{"formula": "Gd4Ag9In3", "sg": "I4/mmm", "xc": "r2SCAN", "density [g/cm3]": 9.47, "E_hull (compound itself excluded from the hull) [meV per atom]": 10, "atomization energy per atom [eV per atom]": 3.39, "DOS at the Fermi level [per eV per atom]": 0.41}
{"formula": "RaMn₂N₂", "sg": "I4/mmm", "xc": "r2SCAN", "density [g/cm3]": 7.92, "E_hull (compound itself excluded from the hull) [meV per atom]": 22, "atomization energy per atom [eV per atom]": 4.08}